First-principles data

Formula & Space group & System & Method & Hole eff. mass (directional harmonic avg.) [m₀] \\
\hline
ordered WS$_{1.5}$Se$_{0.5}$ & Cm & P = 2 GPa & PBE+D3(BJ) & 0.613 \\